Calculated properties

formula & case & functional & remark & excess stress per face along the cell's 7.17 Å edge (positive if tensile) [N/m] & excess stress per face perpendicular to the cell's 7.17 Å edge (positive if tensile) [N/m] & magnitude of the shear excess stress per face along the cell's 7.17 Å edge [N/m] \\
\hline
free-standing (111) slab of polar orthorhombic (Pca21) ZrO₂ with 5 cation layers & c as the polar axis, 1 O removed from each side per 46 Å² cell, 2 F added for every O removed & r²SCAN+rVV10 & not checked against measurements; includes the effect of the field from its faces' net charge; it may have no barrier to the lower form; only metastable & 1.14 & 2.25 & 0.37 \\